DFT results

| formula | space group | method | result |
|---|---|---|---|
| LuHfPb | P4/nmm | r²SCAN | density 12.24 g/cm³; cohesive energy 4.90 eV/atom; states at Fermi level 0.44 per eV per atom |
| α-HC(NH<sub>2</sub>)<sub>2</sub>SnI<sub>3</sub> | Amm2 | r²SCAN+rVV10 | density 3.66 g/cm³; energy above competing phases 64 meV/atom; cohesive energy 3.43 eV/atom |
| Be<sub>4</sub>AgSc | Cmmm | r²SCAN | density 4.35 g/cm³; cohesive energy 3.81 eV/atom; states at Fermi level 0.374 per eV per atom |
| PbPdLa | P-62m | r²SCAN | density 10.00 g/cm³; energy above competing phases -59 meV/atom; cohesive energy 4.48 eV/atom; states at Fermi level 0.31 per eV per atom |
| In<sub>2</sub>MgSe<sub>4</sub> | P2<sub>1</sub>/m | r²SCAN+rVV10 | density 4.93 g/cm³; energy above competing phases 26 meV/atom; cohesive energy 3.45 eV/atom |
| MgCuSn | F-43m | r²SCAN | density 5.82 g/cm³; cohesive energy 3.14 eV/atom; states at Fermi level 0.326 per eV per atom |
| Pt<sub>4</sub>Ge<sub>3</sub>As<sub>2</sub>Se<sub>3</sub> | R3 | r²SCAN | density 10.40 g/cm³; energy above competing phases 13 meV/atom; cohesive energy 4.57 eV/atom |
| delafossite AgTaN2 | R-3m | r²SCAN+rVV10 | density 9.87 g/cm³; energy above competing phases 225 meV/atom; cohesive energy 5.93 eV/atom |
| SnNiTe | F-43m | GGA-PBEsol | density 7.87 g/cm³; states at Fermi level 0.26 per eV per atom |
| Ga<sub>3</sub>NiCa<sub>3</sub>Ge<sub>2</sub> | P-62m | GGA-PBE | density 4.87 g/cm³; energy above competing phases 45 meV/atom; cohesive energy 3.39 eV/atom; states at Fermi level 0.33 per eV per atom |
| RhYbH<sub>3</sub> | Pm-3m | r²SCAN | density 9.68 g/cm³; cohesive energy 3.55 eV/atom; states at Fermi level 0.79 per eV per atom |
| MgBi<sub>2</sub>I<sub>2</sub> | R-3m | r²SCAN | density 5.88 g/cm³; energy above competing phases 34 meV/atom; cohesive energy 2.46 eV/atom |